{"formula": "Ca2PdCu3As4", "sg": "P-4m2", "xc": "r²SCAN", "density of electronic states at ε_F [per eV per atom]": 0.37}
{"formula": "orthorhombic InZnAu5", "sg": "#63", "xc": "r²SCAN", "density of electronic states at ε_F [per eV per atom]": 0.25}
{"formula": "monoclinic ordered Hf0.75Ti0.25Si", "sg": "#6", "xc": "r²SCAN", "density of electronic states at ε_F [per eV per atom]": 0.21}
{"formula": "monoclinic Fe3YGe2", "sg": "#12", "xc": "r²SCAN", "density of electronic states at ε_F [per eV per atom]": 0.36}
{"formula": "NiRuGe4", "sg": "I4/mcm", "xc": "r²SCAN", "density of electronic states at ε_F [per eV per atom]": 0.37}
{"formula": "tetragonal CuRh5Sc2B2", "sg": "#127", "xc": "r²SCAN", "density of electronic states at ε_F [per eV per atom]": 0.50}
{"formula": "Sb2I2F11", "sg": "C2", "xc": "r2SCAN+rVV10", "density of electronic states at ε_F [per eV per atom]": 0.18}
{"formula": "hexagonal SnNi6Co", "sg": "#187", "xc": "r²SCAN", "density of electronic states at ε_F [per eV per atom]": 1.08}
{"formula": "InTaI6", "sg": "C2/m", "xc": "r2SCAN+rVV10", "density of electronic states at ε_F [per eV per atom]": 0.042}
{"formula": "orthorhombic Ru5Sc2B4", "sg": "#55", "xc": "r²SCAN", "density of electronic states at ε_F [per eV per atom]": 0.25}
{"formula": "SrCuAuSn2", "sg": "I-4m2", "xc": "r²SCAN", "density of electronic states at ε_F [per eV per atom]": 0.31}
{"formula": "trigonal Cu2LuGdGe2", "sg": "#156", "xc": "r²SCAN", "density of electronic states at ε_F [per eV per atom]": 0.15}